Computed values

At the DFT-r2SCAN level, a (010)-oriented ordered Sn0.5Si0.5O2 surface (Cmmm, no. 65) (film thickness 6.4 Å) shows a mean distance to the nearest neighbour of 1.841 Å, a distance between the film's outermost nuclei of 5.793 Å and a shortest distance between two atoms of 1.726 Å.
At the DFT-PBE level, a (110)-oriented CoPt2Ni surface (Pmmm, no. 47) (film thickness 6.5 Å) shows a mean distance to the nearest neighbour of 2.604 Å, a distance between the film's outermost nuclei of 4.324 Å and a shortest distance between two atoms of 2.591 Å.
At the DFT-PBEsol level, a (001)-oriented FeB surface (Pnma, no. 62) (film thickness 5.9 Å) shows a mean distance to the nearest neighbour of 1.889 Å, a distance between the film's outermost nuclei of 4.883 Å and a shortest distance between two atoms of 1.678 Å.
At the DFT-PBE level, the (11-20) surface of wurtzite AlP (P63mc) (7.8 Å film) shows a mean distance to the nearest neighbour of 2.337 Å, a distance between the film's outermost nuclei of 6.180 Å and a shortest distance between two atoms of 2.313 Å.
According to DFT-PBEsol, a (001)-oriented Nb2VSi6 surface (C222, no. 21) (film thickness 13.0 Å) has a mean distance to the nearest neighbour of 2.519 Å, a distance between the film's outermost nuclei of 10.78 Å and a shortest distance between two atoms of 2.491 Å.
According to DFT (LDA), the (100) surface of RhCuF8 (Imm2) (6.2 Å film) has a mean distance to the nearest neighbour of 1.788 Å, a distance between the film's outermost nuclei of 5.693 Å and a shortest distance between two atoms of 1.709 Å.
According to DFT-PBEsol, a (010)-oriented slab of ordered Ni2Ge0.5Si0.5 (slab thickness of about 10 Å, indexed in the ordered cell, Ge atoms nearest the surface replaced with Sn) has a mean distance to the nearest neighbour of 2.321 Å, a height between the outermost atoms of 10.03 Å and a distance from a replaced site to the nearest atom of the rest of the film of 2.537 Å.
At the DFT-PBEsol level, a (110)-oriented SnIrO4 surface (I4_1md, no. 109) (film thickness 9.3 Å) shows a mean distance to the nearest neighbour of 1.972 Å, a distance between the film's outermost nuclei of 9.104 Å and a shortest distance between two atoms of 1.924 Å.
At the DFT (LDA) level, a (001)-oriented C49 TiSi2 surface (film thickness 8.8 Å) shows a mean distance to the nearest neighbour of 2.444 Å, a distance between the film's outermost nuclei of 7.278 Å and a shortest distance between two atoms of 2.346 Å.
At the PBE+D3(BJ) level, a sheet of CdI2O6 (P212121) (1 layer) shows a mean distance to the nearest neighbour of 1.895 Å, a height between the outermost atoms of 7.401 Å, a lattice constant a of 5.684 Å and a lattice constant b of 5.916 Å.
At the DFT-PBE level, a (001)-oriented baddeleyite-type TiO2 surface (P2_1/c, no. 14) (film thickness 5.0 Å) shows a mean distance to the nearest neighbour of 1.815 Å, a distance between the film's outermost nuclei of 4.211 Å and a shortest distance between two atoms of 1.781 Å.
According to DFT-PBEsol, the (111) surface plane of isoferroplatinum (Pt3Fe) (film thickness 4.5 Å) (remark: not the ground state) has a mean distance to the nearest neighbour of 2.609 Å, a distance between the film's outermost nuclei of 2.239 Å and a shortest distance between two atoms of 2.609 Å.
According to DFT-PBE, the (001) surface of Ir2Al9 (P21/c) (13.1 Å film) has a mean distance to the nearest neighbour of 2.514 Å, a distance between the film's outermost nuclei of 12.55 Å and a shortest distance between two atoms of 2.432 Å.
At the DFT-PBE level, a (11-20) film of MgZn4S5 (about 8 Å thick (on the ordered crystal's own axes), with Te for the outermost S) shows a mean distance to the nearest neighbour of 2.399 Å, a height between the outermost atoms of 7.416 Å and a distance from a replaced site to the nearest atom of the rest of the film of 2.563 Å.
According to DFT-PBEsol, a (11-20)-oriented Na2Li2TeSe surface (R3m, no. 160) (film thickness 7.1 Å) has a mean distance to the nearest neighbour of 2.727 Å, a distance between the film's outermost nuclei of 5.305 Å and a shortest distance between two atoms of 2.567 Å.
At the DFT-PBEsol level, a (100)-oriented VMnSi4 surface (C2/m, no. 12) (film thickness 3.8 Å) shows a mean distance to the nearest neighbour of 2.429 Å, a distance between the film's outermost nuclei of 2.422 Å and a shortest distance between two atoms of 2.399 Å.
At the DFT-PBEsol level, the (11-20) surface of WMoN2 (P3m1) (4.4 Å film) shows a mean distance to the nearest neighbour of 1.954 Å, a distance between the film's outermost nuclei of 3.162 Å and a shortest distance between two atoms of 1.908 Å.
According to DFT-PBEsol, the (100) surface of PtNiGe2 (Pmn21) (7.2 Å film) has a mean distance to the nearest neighbour of 2.381 Å, a distance between the film's outermost nuclei of 5.630 Å and a shortest distance between two atoms of 2.304 Å.
At the DFT-PBEsol level, the (110) surface of Heusler FeCo2Ge (Fm-3m) (4.0 Å film) shows a mean distance to the nearest neighbour of 2.354 Å, a distance between the film's outermost nuclei of 2.259 Å and a shortest distance between two atoms of 2.328 Å.
According to DFT (LDA), a (11-20)-oriented BeGeAs2 surface (R3m, no. 160) (film thickness 3.8 Å) has a mean distance to the nearest neighbour of 2.226 Å, a distance between the film's outermost nuclei of 2.386 Å and a shortest distance between two atoms of 2.165 Å.
According to DFT-PBEsol, the (110) surface plane of white tin (Sn) (film thickness 10.3 Å) has a mean distance to the nearest neighbour of 2.955 Å, a distance between the film's outermost nuclei of 8.050 Å and a shortest distance between two atoms of 2.936 Å.
At the DFT-PBEsol level, a (11-20)-oriented ordered Mg0.5Zn0.5O surface (P3m1, no. 156) (film thickness 8.2 Å) shows a mean distance to the nearest neighbour of 1.924 Å, a distance between the film's outermost nuclei of 6.547 Å and a shortest distance between two atoms of 1.867 Å.
At the DFT-PBE level, a (010)-oriented ordered Sn0.5Ge0.5N surface (Ima2, no. 46) (film thickness 7.8 Å) shows a mean distance to the nearest neighbour of 1.924 Å, a distance between the film's outermost nuclei of 5.964 Å and a shortest distance between two atoms of 1.748 Å.
According to DFT-PBEsol, the (11-20) surface of ZnGaPS (R3m) (3.8 Å film) has a mean distance to the nearest neighbour of 2.263 Å, a distance between the film's outermost nuclei of 2.440 Å and a shortest distance between two atoms of 2.260 Å.
According to DFT-r2SCAN, a (11-20)-oriented ordered ZnSe0.2Te0.8 surface (R3m, no. 160) (film thickness 6.4 Å) has a mean distance to the nearest neighbour of 2.541 Å, a distance between the film's outermost nuclei of 4.699 Å and a shortest distance between two atoms of 2.385 Å.
According to DFT-PBE, a (110)-oriented Cs3CoF6 surface (Fm-3m, no. 225) (film thickness 10.2 Å) (remark: not the ground state; doubtful: the cells may differ in a second way, such as a distortion that only some of them made, so their differences needn't come from the stated change) has a mean distance to the nearest neighbour of 2.251 Å and a shortest distance between two atoms of 1.881 Å.
At the DFT-PBE level, the (001) surface of Ni (Fm-3m) (3.5 Å film) shows a mean distance to the nearest neighbour of 2.403 Å, a distance between the film's outermost nuclei of 1.636 Å and a shortest distance between two atoms of 2.403 Å.
According to r²SCAN+D3(BJ), a sheet of MoSeTe (R3m) (3 layers) has a mean distance to the nearest neighbour of 2.597 Å, a height between the outermost atoms of 16.98 Å and a mean spacing of the layers of 6.763 Å.
According to DFT-PBE, the (0001) surface of Sr3CrN3 (P63/m) (10.5 Å film) (remark: doubtful) has a mean distance to the nearest neighbour of 2.113 Å, a distance between the film's outermost nuclei of 7.829 Å and a shortest distance between two atoms of 1.726 Å.
At the DFT-PBEsol level, a (001)-oriented RuNiSi2 surface (P2_1, no. 4) (film thickness 9.1 Å) shows a mean distance to the nearest neighbour of 2.353 Å, a distance between the film's outermost nuclei of 7.544 Å and a shortest distance between two atoms of 2.331 Å.
According to DFT-PBE, a (110)-oriented FeCo2Ni2 surface (I4/mmm, no. 139) (film thickness 3.5 Å) has a mean distance to the nearest neighbour of 2.373 Å, a distance between the film's outermost nuclei of 1.934 Å and a shortest distance between two atoms of 2.328 Å.
At the DFT-PBE level, the (010) surface of Sb2SeTe2 (Cm) (6.3 Å film) shows a mean distance to the nearest neighbour of 2.782 Å, a distance between the film's outermost nuclei of 4.410 Å and a shortest distance between two atoms of 2.530 Å.